Simulation summary

Within r2SCAN, In2SnSTe2 (space group P3m1) (remark: without LO-TO splitting) is found to have a highest optical phonon frequency at Γ of 172 cm-1.

Within HSE06, TaP (tantalum phosphide) (space group I4_1md) (+1.6% biaxial strain in the (001) plane, other dimensions held) is found to have a strain-induced change in total energy of 13.43 meV/atom and a half-trace of the in-plane stress tensor (compression negative) of 8.339 GPa.

MgPtCuPb (space group F-43m) was studied in PBEsol, where its theoretical band gap E_g equals 0.0 eV.

Within r2SCAN+SOC, Nb4CP2N (space group P-3m1) is found to have a density of electronic states g(E) within roughly 0.2 eV on either side of the Fermi level of 0.429 states/eV per atom.

Rh5Co (space group P4/mmm) (at 3 GPa) was studied in PBEsol, where its magnetic moment equals 0.0 μB per atom.

Within PBEsol, Ta2NbRuN4 (space group Pmm2) (remark: without LO-TO splitting) is found to have a highest optical phonon frequency at Γ of 630 cm-1.

RbKO (space group F-43m) was studied in LDA, where its theoretical lowest direct bandgap equals 2.570 eV.

HfGeO4 (hafnium germanate) (space group Cmmm) was studied in r2SCAN, where its lattice parameter along the a axis equals 6.486 angstrom, its b-axis lattice constant equals 6.624 angstrom, its c equals 3.044 angstrom, its theoretical density equals 8.001 g/cm^3 and its ⟨d_NN⟩ equals 1.932 angstrom.

Within PBEsol+SOC, Ni2In-type Fe2Ge is found to have a density of electronic states g(E) within roughly 0.2 eV on either side of the Fermi level of 0.980 states/eV per atom, a largest local magnetic moment (spin contribution) of 2.249 μB and a maximum magnitude of the site-projected orbital moment of 0.049 μB.

NiRhAl2 (space group R3m) (on the lattice of NiAgAl2) was studied in PET-OMat-S (machine-learned potential) (remark: without LO-TO splitting), where its highest optical phonon frequency at Γ equals 290 cm-1.

Cd5Ag (space group P4/mmm) was studied in MACE-MPA-0 (machine-learned potential), where its single-crystal elastic constant C11 equals 50.11 GPa, its single-crystal elastic constant C12 equals 43.30 GPa, its single-crystal elastic constant C13 equals 35.70 GPa, its single-crystal elastic constant C33 equals 55.46 GPa and its single-crystal elastic constant C44 equals -4.21 GPa.

TiV3 (space group P4/nmm) was studied in HSE06, where its volume equals 14 Å³/atom.